{"compound": "β-Si3N4(0001) with 6.0 OH and 6.0 NH per nm², carrying the product of O-H* + Ru(tmm)(CO)3 → O-Ru(CO)3(tmm·H)*", "system": "reaction Ru(CO)3(tmm·H)* + H2 → Ru(CO)2(tmm·H)(H2)* + CO, surface cell area 1.50 nm²", "method": "HSE06-D3(BJ)//r2SCAN+rVV10", "remark": "not checked against measurements; the slab has a lower form", "reaction energy (from the separated reactants to the adsorbed products) [eV]": 0.52, "reaction energy (from the separated reactants to the separated products) [eV]": 0.69, "desorption energy of the gaseous product [eV]": 0.17}
{"compound": "Si4O5N2 (amorphous)", "system": "reaction Si-O + H2O → Si-OH + H-O of one molecule with one Si-O bond, at one 1.67 Å bond selected for a low product energy, attacked Si coordinated by 3 O and 1 N, leaving O by 2 Si, Si–O–Si angle 91°", "method": "r2SCAN+rVV10", "remark": "this method missed its lab check on reaction energies; a learned potential made the glass", "reaction energy (from the free gas and the empty glass, negative if favourable) [eV]": -1.21}
{"compound": "the reaction CH2OH* → CH2* + OH* on Si/Ti-terminated Ti5Si3(0001)", "method": "optB88-vdW//rev-vdW-DF2", "remark": "not checked against measurements; the program warned about an electronic state; its magnetic state may differ from rev-vdW-DF2's", "reaction energy (each species adsorbed separately) [eV]": -2.10}
{"compound": "the reaction Me-amd* → CH3NC(CH3)NCH2* + H* on Al/Co-terminated CoAl(110)", "system": "Me-amd: N,N'-dimethylacetamidinate", "method": "optB88-vdW//rev-vdW-DF2", "remark": "not checked against measurements", "reaction energy (each species adsorbed separately) [eV]": -0.35}
{"compound": "a-SiO2 slab with 4.1 surface OH per nm²", "system": "reaction OH* + BuPO3H2 → O2P(OH)Bu* + H2O (BuPO3H2 = butylphosphonic acid), surface cell area 1.45 nm²", "method": "r2SCAN+rVV10", "remark": "not checked against measurements; one patch of a glass that a learned potential made; the slab has a lower form", "reaction energy (from the separated reactants to the adsorbed products) [eV]": -1.31, "reaction energy (from the separated reactants to the separated products) [eV]": -0.85, "desorption energy of the gaseous product [eV]": 0.46}
{"compound": "elementary step CCHCHCHCO* + * → CCHCHCHC* + O* on Rh(111)", "method": "r2SCAN+rVV10//rev-vdW-DF2", "remark": "not checked against measurements; the slab's lower magnetic state isn't used", "reaction energy (each species adsorbed separately) [eV]": -0.32}
{"compound": "elementary step N(CH3)3* + * → CH3N(CH2)CH3* + H* on Ir(111)", "method": "optB88-vdW//rev-vdW-DF2", "remark": "not checked against measurements", "reaction energy (each species adsorbed separately) [eV]": -0.23}
{"compound": "the reaction cyclo[C(CH)CCCCHCH]* → cyclo[C(C)CCCCHCH]* + H* on Ru(10-15)", "method": "RPBE//rev-vdW-DF2", "remark": "not checked against measurements", "reaction energy (each species adsorbed separately) [eV]": 0.11}
{"compound": "splitting of surface-bound SiI into adsorbed iodine and silicon atoms on Cu(111)", "method": "RPBE//rev-vdW-DF2", "remark": "not checked against measurements", "reaction energy (each species adsorbed separately) [eV]": 0.10}
{"compound": "the reaction SiBr2Cl* → SiBr2* + Cl* on Si-terminated tetragonal WSi2(112)", "method": "rev-vdW-DF2", "remark": "not checked against measurements", "reaction energy (each species adsorbed separately) [eV]": -0.45}
{"compound": "the reaction SiHCH2CHCH2* → SiCH2CHCH2* + H* on Co/Si-terminated CoSi(100)", "method": "RPBE//rev-vdW-DF2", "remark": "not checked against measurements", "reaction energy (each species adsorbed separately) [eV]": 0.22}
{"compound": "hydroxylated monoclinic ZrO2(-111), with 4.5 bridging OH per nm²", "system": "reaction O-[C4H12NSi]* + Hf(NMe2)4 → O-Hf(NMe2)3* + [C4H12NSi]NMe2* (Hf(NMe2)4 = tetrakis(dimethylamido)hafnium) at a full inhibitor layer of bis(dimethylamino)dimethylsilane (bound by SiMe2(NMe2)2 + H* → SiC4H12N* + C2H7N; 2.3 per nm²), less one molecule per cell,, 1.33 nm² cell", "method": "ωB97M-V//r2SCAN+rVV10", "remark": "not checked against measurements", "reaction energy (from the separated reactants to the adsorbed products) [eV]": 0.21}
{"compound": "elementary step SiCl2F* + * → SiCl2* + F* on NiSi2(111) with Si termination", "method": "rev-vdW-DF2", "remark": "not checked against measurements", "reaction energy (each species adsorbed separately) [eV]": 0.18}
{"compound": "a-TiO2 slab with 4.1 surface OH per nm²", "system": "reaction O-H* + TiCl4 → O-TiCl3* + HCl at a full inhibitor layer of bis(dimethylamino)dimethylsilane (bound by SiMe2(NMe2)2 + H* → SiC4H12N* + C2H7N; 2.0 per nm²), surface cell area 1.46 nm²", "method": "rev-vdW-DF2//r2SCAN+rVV10", "remark": "not checked against measurements; one patch of a glass that a learned potential made", "reaction energy (from the separated reactants to the separated products) [eV]": 0.47}
{"compound": "otherwise H-covered Si(001)-2×1, strained by +1.5% in its plane", "system": "reaction Cl* + H* → HCl(g) (recombinative desorption; both atoms leave one Si atom) with both atoms from the first of two neighbouring top atoms that aren't dimerised (SiH-Cl and SiH-H), 2.44 nm² cell", "method": "r2SCAN+rVV10", "remark": "not checked against measurements", "reaction energy (to the separated products) [eV]": 2.53, "reaction energy (to the adsorbed products, before desorption) [eV]": 2.23, "desorption energy of the gaseous product [eV]": 0.30}
{"compound": "surface reaction SiCl2* → SiCl* + Cl* on the Si-terminated MnP-type RhSi(011) surface (axes b < a < c)", "method": "RPBE//rev-vdW-DF2", "remark": "not checked against measurements", "reaction energy (each species adsorbed separately) [eV]": -0.30}
{"compound": "hydrogenated amorphous silicon carbonitride (SiCN:H) with 39% H (modelled as Si36N22C28H54)", "system": "reaction Si-C + HCl → Si-Cl + H-C of one molecule with one Si-C bond, at one 1.87 Å bond picked as typical, with the attacked Si bonded to 1 N and 3 C, and the leaving C to 2 H and 2 Si at angles of 105°, 113° and 117° to the bond", "method": "PBE0-D3(BJ) on r2SCAN+rVV10 geometries", "remark": "the same calculation in r2SCAN+rVV10 missed its lab check on reaction energies; the glass is a bond-switching model", "reaction energy (from the free gas and the empty glass, negative if favourable) [eV]": -0.15}
{"compound": "the reaction TiI4* + Si* → TiI3* + SiI* on Si-terminated C49-TiSi2(021) (axes a < c < b)", "method": "rev-vdW-DF2", "remark": "this method puts whole depositions too far uphill; the surface itself rearranges", "reaction energy (each species adsorbed separately) [eV]": -0.37}
{"compound": "surface reaction CH3NH2_ads → CH3_ads + NH2_ads at the Al/Rh-terminated (110) surface of RhAl", "method": "RPBE//rev-vdW-DF2", "remark": "not checked against measurements", "reaction energy (each species adsorbed separately) [eV]": 0.34}
{"compound": "4H-SiC(0001) with bilayer-height steps and H termination away from the reaction site", "system": "reaction SiHCl(g) → SiHCl* (addition to dangling bonds; one Si atom bonds to the bare site) at a bare C atom at a step's edge, H on an adjacent C, 2.62 nm² surface cell", "method": "ωB97M-V//r2SCAN+rVV10 with a CCSD(T) cluster correction", "remark": "not checked against measurements", "reaction energy (from the separated reactants to the product) [eV]": -2.44}
{"compound": "the reaction (CH3)3CN* + O* → CH3C(CH2)(CH3)N* + OH* on Mo(110)", "method": "r2SCAN+rVV10//rev-vdW-DF2", "remark": "not checked against measurements", "reaction energy (each species adsorbed separately) [eV]": 0.85}
{"compound": "clean (110) surface of tungsten", "system": "reaction Hf(NMe2)4 → C8H23HfN4* + H* (by C-H scission; Hf(NMe2)4 = tetrakis(dimethylamido)hafnium) at a full inhibitor layer of ethanol (bound by EtOH → C2H5O* + ½ H2; 6.7 per nm²), surface cell area 1.48 nm²", "method": "optB88-vdW//r2SCAN+rVV10", "remark": "not checked against measurements; a product has no bond to the surface, and might desorb; its electronic state is in doubt; the inhibitors move aside, over an unknown barrier", "reaction energy (from the separated reactants to the adsorbed products) [eV]": 0.28}
{"compound": "the reaction TiBr2* → TiBr* + Br* on N/Ti-terminated TiN(100)", "method": "r2SCAN+rVV10//rev-vdW-DF2", "remark": "this method puts whole depositions too far uphill", "reaction energy (each species adsorbed separately) [eV]": 1.21}
{"compound": "Si(001)-(2×1)-H surface", "system": "reaction SiHSiH3(g) + H* → SiH2(SiH3)* (insertion in a surface bond) at a surface Ge atom next to Ge, 2.36 nm² supercell", "method": "RPBE//r2SCAN+rVV10", "remark": "not checked against measurements; a structure isn't fully relaxed", "reaction energy (from the separated reactants to the product) [eV]": -2.43}